DFT results

According to r2SCAN+rVV10, initially bare α-MoO3(010), after replacing 1.5 O per nm² by S (1.29 nm² cell) (remark: from a provisional projection; the slab may be too thin) has a S-Mo ICOHP (avg.), added S attached to 1 Mo of -7.92 eV and an ICOBI_avg (S–Mo) for added S with 1 S–Mo bonds of 2.02.